Computed values

## TiTaC2 (Pmmn), +1.6% strain applied along the [100] axis
r²SCAN+SOC results
volume: 10.7 Å³ per atom

## GaS, 2D sheet, uniaxial strain of -0.5% in the sheet plane, transverse to the shortest primitive vector
GGA-PBE results
lowest optical phonon at the zone centre (negative if imaginary): 67.62 cm⁻¹

## LaPd2As2 (I4/mmm), +1.5% biaxial strain in the (001) plane
GGA-PBEsol results
density of states within about 0.2 eV of the Fermi level: 0.320 states/eV per atom
energy relative to the unstrained cell: 3.218 meV/atom
mean in-plane stress, positive in tension: 1.736 GPa

## fluorite-type CoSi2
GFN1-xTB (tight binding) results
lowest optical phonon at the zone centre (negative if imaginary): 307.8 cm⁻¹

## C (R-3)
PW91 results
theoretical smallest direct gap: 4.705 eV
measured: C (diamond, Fd-3m): smallest direct gap 7.3 eV (298 K)

## InB7N8 (P-6m2)
PBE+D3(BJ) results
remark: doubtful
energy of formation: 0.13 eV per atom

## GaBNSb (P-6m2)
PBE+D3(BJ) results
density of states within about 0.2 eV of the Fermi level: 0.066 states/eV per atom

## NaTlSb2Se4 (C2/m), -1% strain applied along the [001] axis
GGA-PBEsol results
lowest optical phonon at the zone centre (negative if imaginary): 47.59 cm⁻¹